{"formula": "CrCoNi2", "sg": "I-4m2", "xc": "r²SCAN", "shortest Co–Ni distance [Å]": 2.48, "shortest Cr–Ni distance [Å]": 2.48}
{"formula": "NaCaBrCl2", "sg": "P2_1/m", "xc": "r²SCAN+rVV10", "m*_DOS (electrons) [m0]": 0.44, "effective conduction band density of states (300 K) [per cm³]": 7.4e+18, "splitting between the lowest and second-lowest conduction bands [eV]": 0.52, "hole eff. mass [m0]": 6.0, "hole density-of-states effective mass [m0]": 7.8, "300 K effective density of valence-band states NV [per cm³]": 5.5e+20}
{"formula": "Hf2TaAu", "sg": "P4/mmm", "xc": "r²SCAN", "DOS at EF with SOC [per eV per atom]": 0.82}
{"formula": "Hf2PdZn3", "sg": "Fmmm", "xc": "r²SCAN", "g(EF) [per eV per atom]": 0.73}
{"formula": "Ba2Cu2PuS5", "sg": "C2/m", "xc": "HSE", "calculated minimum direct energy gap [eV]": 1.13}
{"formula": "YCuSbO", "sg": "P4/nmm", "xc": "r²SCAN", "modulus of the oxygen nuclear quadrupole coupling e²Qq/h [MHz]": 0.668, "highest nuclear quadrupole resonance frequency of oxygen [MHz]": 0.200}
{"formula": "Fe3AuN", "sg": "Pm-3m", "xc": "r²SCAN", "absorptive part of the interband relative permittivity at 3 eV": 15, "absorptive part of the interband relative permittivity at 5 eV": 14}
{"formula": "cubic Ni3B7O13I boracite", "xc": "HSE", "largest sphere-integrated Ni moment magnitude [μ_B]": 1.70}
{"formula": "Rb3NaPa2Te6", "sg": "C2/m", "xc": "r²SCAN+rVV10 shifted to the HSE06 gap", "calculated offset of the absorption onset above the band gap [eV]": 0.39, "direct absorption onset at α = 10 μm⁻¹ [eV]": 3.80, "absorption coefficient at 589 nm from direct transitions [per μm]": 0.00, "η_max of an ideal 0.5 μm thick solar cell (direct transitions only) [%]": 5.3}
{"formula": "Cu5Ge2", "sg": "R3m", "xc": "r²SCAN", "L*": 70, "a* value": 20, "b* value": -14, "C*": 24}
{"formula": "CsLiBr2", "sg": "P4/nmm", "xc": "HSE", "calculated E_gap [eV]": 5.5}
{"formula": "Ca2NiSbO6", "sg": "P2_1/m", "xc": "HSE", "largest sphere-integrated Ni moment magnitude [μ_B]": 1.15, "largest sphere-integrated O moment magnitude [μ_B]": 0.21}
{"formula": "K3PtHS2O6Cl2", "sg": "Cmc2_1", "xc": "r²SCAN shifted to the HSE06 gap", "static index of refraction (electronic only)": 1.72, "electronic part of the relative permittivity (εel)": 2.96, "refractive index n (λ = 589 nm)": 1.75, "zero-frequency electronic birefringence Δn(0)": 0.105, "birefringence (λ = 589 nm)": 0.120, "Abbe coefficient": 31}
{"formula": "BiFe2SnO6", "sg": "P1", "xc": "r²SCAN+U", "magnetization [T]": 0.095}
{"formula": "Rb2Np3IrO12", "sg": "P1", "xc": "r²SCAN+U", "per-atom electron population of the occupied Rb(4p) states": 6.0, "VBM-referenced center of mass of the occupied Rb 4p partial DOS [eV]": -10.78, "per-atom electron population of the occupied Np(6d) states": 1.6, "VBM-referenced center of mass of the occupied Np 6d partial DOS [eV]": -4.64, "per-atom electron population of the occupied Np(5f) states": 3.6, "VBM-referenced center of mass of the occupied Np 5f partial DOS [eV]": -2.69}
{"formula": "Na2Ni(CO3)(PO4)", "sg": "P1", "xc": "HSE", "largest sphere-integrated Ni moment magnitude [μ_B]": 1.26, "largest sphere-integrated O moment magnitude [μ_B]": 0.15}